Simulation summary

Compound & Space group & System & experiment & Method & Result \\
\hline
hexagonal YGaPb & P6̄2m & - & - & GGA-PBEsol & lattice parameter a 7.674 Å; unit-cell edge length c 4.240 Å; density 8.428 g/cm³; avg. NN distance rNN 2.867 Å \\
layered perovskite Sr₂RuO₄ & - & (001) in-plane biaxial strain of -0.75% & unstrained Sr2RuO4 (K2NiF4 type, I4/mmm): a = 3.87, c = 12.74 Å, density = 5.911 g/cm³ & GGA-PBEsol & lattice parameter a 3.804 Å; unit-cell edge length c 12.77 Å; density 6.114 g/cm³; avg. NN distance rNN 2.100 Å; smallest first-neighbour distance of ruthenium 1.902 Å; longest Ru bond length in the first coordination shell 2.072 Å \\